First-principles data

Formula & Symmetry & Theory & Result \\
\hline
Ru2O2F3 & C2/c & r²SCAN & quadrupole coupling size (O) 7.33 MHz; highest NQR line (O) 2.19 MHz \\
CaMg30CoO32 & P4/mmm & r2SCAN+U & quadrupole coupling size (Co) 108 MHz; highest NQR line (Co) 23.2 MHz \\
BClCrF$_4$ & C2/m & r2SCAN+U+rVV10 & quadrupole coupling size (B) 0.657 MHz; highest NQR line (B) 0.371 MHz; field gradient Vzz (Cl) -9.31 ×10²¹ V/m²; field gradient's asymmetry (Cl) 0.26; quadrupole coupling size (Cl) 18.4 MHz; highest NQR line (Cl) 9.29 MHz \\
MoP$_2$Ti$_2$ & P4/mbm & r²SCAN & quadrupole coupling size (Mo) 0.745 MHz; highest NQR line (Mo) 0.224 MHz; field gradient Vzz (P) 4.62 ×10²¹ V/m²; field gradient's asymmetry (P) 0.12 \\
KSrYCl6 & P-31c & r2SCAN+rVV10 & quadrupole coupling size (Sr) 19.2 MHz; highest NQR line (Sr) 3.20 MHz; field gradient Vzz (Y) 0.84 ×10²¹ V/m²; field gradient's asymmetry (Y) 0.00; field gradient Vzz (Cl) -3.25 ×10²¹ V/m²; field gradient's asymmetry (Cl) 0.93 \\
CrS$_6$Sc$_3$ & R-3 & r²SCAN & quadrupole coupling size (S) 8.67 MHz; highest NQR line (S) 4.45 MHz \\
RbAgMoCl$_6$ & P312 & r2SCAN+U+rVV10 & quadrupole coupling size (Cl) 21.6 MHz; highest NQR line (Cl) 11.5 MHz \\
EuTiN$_2$ & Pmmn & r²SCAN & quadrupole coupling size (Ti) 11.8 MHz; highest NQR line (Ti) 2.43 MHz \\